| compound | symmetry | functional | birefringence | refractive index | measured |
|---|---|---|---|---|---|
| orthorhombic calcium metatantalate | - | r2SCAN, of the electrons alone, at long wavelengths | 0.180 | 2.133 | - |
| orthorhombic lanthanum borate | #62 | HSE06, of the electrons alone, at long wavelengths | 0.088 | 1.844 | refractive index = 1.882 (at 589 nm, greatest principal value) |
| CeTh7O16 | Fm-3m | r2SCAN, of the electrons alone, at long wavelengths | 0.000 | 2.198 | - |
| monoclinic O6TeZr2 | #4 | r2SCAN, of the electrons alone, at long wavelengths | 0.068 | 2.230 | - |
| calcium ferrite-type CaAl2O4 | #62 | HSE06, of the electrons alone, at long wavelengths | 0.010 | 1.805 | CaAl2O4 (P21/c): size of the birefringence = 0.02 (single crystal, at 589 nm), refractive index = 1.643 (at 589 nm) |
| orthorhombic AlInO4Zn | #63 | HSE06, of the electrons alone, at long wavelengths | 0.032 | 1.870 | - |
| orthorhombic lanthanum niobate | #36 | r2SCAN, of the electrons alone, at long wavelengths | 0.094 | 2.237 | LaNbO4 (C2/c): refractive index = 2.087 (at 589 nm, least principal value) |
| monoclinic HfO5Sc2 | #15 | r2SCAN, of the electrons alone, at long wavelengths | 0.100 | 2.064 | - |
| monoclinic NdO8SiTaTh | #5 | r2SCAN, of the electrons alone, at long wavelengths | 0.050 | 2.033 | - |
| monoclinic AlGaNd2O6 | #14 | HSE06, of the electrons alone, at long wavelengths | 0.035 | 2.025 | - |
| Hf2ZrO6 | P21/c | r2SCAN, of the electrons alone, at long wavelengths | 0.087 | 2.155 | - |
| monoclinic AlGaLu2O6 | #14 | HSE06, of the electrons alone, at long wavelengths | 0.029 | 1.957 | - |
| tetragonal LaMg2O6Ta | #86 | r2SCAN, of the electrons alone, at long wavelengths | 0.051 | 2.025 | - |
| cubic Ga2O7Th2 | #227 | r2SCAN, of the electrons alone, at long wavelengths | 0.000 | 2.117 | - |
| La2HfTaO7F | P-1 | HSE06, of the electrons alone, at long wavelengths | 0.091 | 1.955 | - |
| Al2HfO5 | Cmcm | r2SCAN, of the electrons alone, at long wavelengths | 0.072 | 1.827 | - |
| double perovskite La2MgO6Zr | - | HSE06, of the electrons alone, at long wavelengths | 0.043 | 2.032 | - |
| Ca2HfZrO6 | P21/c | r2SCAN, of the electrons alone, at long wavelengths | 0.018 | 2.043 | - |
| monoclinic AlGaO6Sc2 | #14 | r2SCAN, of the electrons alone, at long wavelengths | 0.055 | 2.071 | - |
| monoclinic Ca2ErO6Ta | #14 | r2SCAN, of the electrons alone, at long wavelengths | 0.024 | 2.017 | - |
| BaPa2O6 | P-31m | r2SCAN, of the electrons alone, at long wavelengths | 0.310 | 1.928 | - |
| monoclinic HfMgO6Sm2 | #14 | r2SCAN, of the electrons alone, at long wavelengths | 0.060 | 2.039 | - |